C10H20MnO12 [P-1] by r2SCAN+U+rVV10 -> elastic tensor component C$_{24}$ -2.2 GPa, elastic tensor component C$_{25}$ 5.1 GPa, elastic tensor component C$_{26}$ -8.5 GPa, elastic tensor component C$_{34}$ -5.9 GPa, elastic tensor component C$_{35}$ 13.5 GPa, elastic tensor component C$_{36}$ -11.5 GPa